Computed values

Compound, Space group, Case, Functional, Remark, Surface energy [J/m2]
Cs2PdS2, Cmc21, "(110) surface, 10.6 Å film", r2SCAN meta-GGA, -, 0.6
CaAu3Sn3(010), "P2_1/m, no. 11", film 9.4 angstroms in thickness, DFT-LDA, doubtful: it includes the strain energy of another functional's geometry, 0.9